Computed values

[revTPSS] ScPdAuGa [F-43m]: volume per atom = 16 Å^3/atom
[r2SCAN+rVV10] rhombohedral As2 Se1 Y2 Zn1 [R3m]: volume per atom = 24 Å^3/atom
[r2SCAN+rVV10] orthorhombic Na2 S1 Sn1 Te2 [Cmc21]: volume per atom = 34 Å^3/atom
[r2SCAN] orthorhombic Cr4 Si3 [Cmcm]: volume per atom = 13 Å^3/atom
[r2SCAN] TmPtScO5 [Pbam]: volume per atom = 12 Å^3/atom
[r2SCAN+rVV10] AuS [C2/m], no spin: volume per atom = 21 Å^3/atom
[r2SCAN] trigonal Cu1 S1 Si1 [P-3m1], spin polarization neglected: volume per atom = 18 Å^3/atom
[r2SCAN+rVV10] trigonal Ga2 Si1 Te5 [P-3m1]: volume per atom = 30 Å^3/atom
[r2SCAN+rVV10] Mn2Sc2S5 [C2/m]: volume per atom = 19 Å^3/atom
[r2SCAN] tetragonal Fe2 S4 Sr1 [I422]: volume per atom = 23 Å^3/atom
[r2SCANh] monoclinic Be2 H6 Mg1 [C2/c]: volume per atom = 9 Å^3/atom
[r2SCAN] monoclinic Mo1 N4 Yb2 [P21/c]: volume per atom = 14 Å^3/atom